YAG (Y3Al5O12) in Ia-3d, Sr on Y's site | DFT (r2SCAN) | Bader charge of the Sr atom (defect charge -1): 1.58 e